Computed values

At the r²SCAN with spin-orbit coupling level, tetragonal Ga2SiTe (No. 122) shows an E_inv (r2SCAN, negative for inverted bands) of 1.11 eV.
According to r²SCAN with spin-orbit coupling, CdI2-type hafnium(IV) telluride has an E_inv (r2SCAN, negative for inverted bands) of 0.27 eV.
According to r²SCAN with spin-orbit coupling, B1 scandium monoarsenide has an E_inv (r2SCAN, negative for inverted bands) of 0.26 eV.